First-principles data

- V₂MnO₂F₈ (No. 12), at 1 GPa: r²SCANh calculated energy band gap 1.6 eV